DFT results

In2GaB7N10 (space group P1)
functional: r2SCAN meta-GGA
V/N: 7.9 Å3/atom

NaInAs (space group P-1)
functional: DFT (PBEsol)
V/N: 26.6 Å3/atom

Cu4Hg2Si2Te5S3 (space group P1)
functional: r2SCAN meta-GGA
V/N: 24.8 Å3/atom

Ti2Te2P (space group R-3m)
functional: r2SCAN+D3(BJ)
V/N: 21.8 Å3/atom